{"compound": "bulk LaF3", "space_group": "P-3c1", "system": "etch reaction LaF3(s) + CO(g) → LaF3(CO)(g)", "method": "RPBE//r2SCAN+rVV10", "remark": "only r2SCAN+rVV10 has a lab check's verdict", "overall energy of reaction per atom etched [eV]": 2.14}